Calculated properties

Formula	Space group	Functional	Worst-axis resistivity scaling figure of merit ρ0 × λ [×10⁻¹⁶ Ω m²]
ZrVGe	I4/mmm	DFT-r2SCAN	103